When the (111) face of ordered Ba0.25Sr1.75TiTcO6 in P4/mmm, #123 is calculated with DFT (r2SCAN) (remark: may be polar), the surface energy per unit area is 1.60 J/m².

When the (011) surface of CsFeO2 in Pnma is calculated with r2SCAN+U, the surface energy per unit area is 0.80 J/m².

We ran DFT (r2SCAN) on the (110) surface of Sc2RhSb in Fm-3m and found that its surface energy per unit area is 0.48 J/m².

When the (100) surface of Be4Te3Se in P-4m2 is calculated with DFT (r2SCAN), the surface energy per unit area is 0.44 J/m².

When the (0001) face of V9Os3Ir2B22 in P-6m2, #187 is calculated with DFT (r2SCAN), the surface energy per unit area is 3.29 J/m².

We ran DFT (r2SCAN) on the (001) face of CrMnAlC in Pmma, #51 and found that its surface energy per unit area is 1.81 J/m².

When the (102) face of SrAu2S2 in I41/amd, #141 is calculated with DFT (r2SCAN), the surface energy per unit area is 0.54 J/m².

When the (11-22) surface of Ti2Cu3Al in P63/mmc is calculated with DFT (r2SCAN), the surface energy per unit area is 1.97 J/m².